DFT results

amorphous InGaZnO₄ generated with a cooling rate of 3 K/ps, O atom (bonded to 2 In and 1 Zn at 1.95 to 2.09 Å), pristine structure from quench run 2 by r²SCAN with semicore states (remark: such values missed their lab check; a learned potential made the glass) => ¹⁷O quadrupole coupling constant (C_Q) 4.84 MHz